Computed values

crystal  system  functional  length of the new Ti-Si bond in the product [Å]
hydrogen-terminated Si(110) surface with one H atom bonded to each topmost Si  reaction Si-H* + Ti(NMe2)4 → Si-Ti(NMe2)3* + HNMe2 (ligand exchange on a hydrogen-ended surface), simulation cell of area 1.25 nm²  r2SCAN+rVV10  2.71